DFT (r2SCAN) run on intermetallic Y3Ru2Ga4 (C2/m) finished: formation energy = -0.6 eV/atom
r²SCAN shifted to the HSE06 gap run on RbNTeO3F4 (P-1) finished: long-wavelength refractive index = 1.61, high-frequency dielectric constant ε_∞ = 2.58, 589 nm refractive index = 1.63, birefringence in the long-wavelength limit = 0.117, optical birefringence at 589 nm = 0.129, reciprocal dispersive power = 40
r²SCAN shifted to the HSE06 gap run on barium lanthanum copper sulfide (BaLaCuS3) (Pnma) finished: calculated offset of the absorption onset above the band gap = 0.38 eV, energy at which direct absorption first reaches 10 per micrometre = 3.12 eV, absorption coefficient at 589 nm from direct transitions = 0.00 per μm, ideal solar cell efficiency η (thickness L = 0.5 μm, direct absorption) = 10.2 %
DFT (r2SCAN) run on ZnScF5 (C2/c) finished: magnitude of C_Q(Sc) = 17.7 MHz, highest zero-field quadrupole resonance frequency of the Sc nuclei = 3.65 MHz
DFT (r2SCAN) run on CrCo3P4 (Pm) finished: mean Cr Bader volume = 8.8 Å3, mean Co Bader volume = 9.6 Å3, mean P Bader volume = 13.6 Å3
DFT (r2SCAN) run on ZrNbB3 (Cmcm) finished: real dielectric function ε_1(633 nm) = 4.1, imaginary dielectric function ε_2(633 nm) = 22
DFT (r2SCAN) run on intermetallic YMg2Au4Sn (R-3m) finished: first-neighbor distance r(Mg–Au) = 2.77 Å, first-neighbor distance r(Au–Sn) = 2.97 Å, first-neighbor distance r(Y–Au) = 3.03 Å
r²SCAN+rVV10 run on barium cerium cadmium selenide (Ba2CeCdSe5) (Cmc2_1) finished: occupied Cd 4d band center relative to the valence band maximum = -7.73 eV, per-atom electron population of the occupied Se(4p) states = 5.0, occupied Se 4p band center relative to the valence band maximum = -1.47 eV
DFT (r2SCAN) run on Au3InGaSn (P21/m) finished: per-atom electron population of the occupied Au(5d) states = 9.6, normalized first moment of the occupied Au 5d projected density of states about E_F = -5.16 eV, per-atom electron population of the occupied In(5s) states = 1.4, normalized first moment of the occupied In 5s projected density of states about E_F = -5.27 eV, per-atom electron population of the occupied In(5p) states = 2.0, normalized first moment of the occupied In 5p projected density of states about E_F = -3.81 eV
DFT (r2SCAN) run on Cm2Tl3Pb3 (Pmmm) finished: shortest Cm–Pb bond length = 3.39 Å, shortest Cm–Tl bond length = 3.40 Å, first-neighbor distance r(Tl–Pb) = 3.40 Å
DFT (r2SCAN) run on intermetallic Ag12GaAl3 (P4/mmm) finished: density of states at the Fermi level = 0.28 per eV per atom
DFT (r2SCAN) run on intermetallic CuAg7 (R-3m) finished: color coordinate L* = 96, redness (a*) = -1, CIELAB b* = 9, CIELAB chroma = 9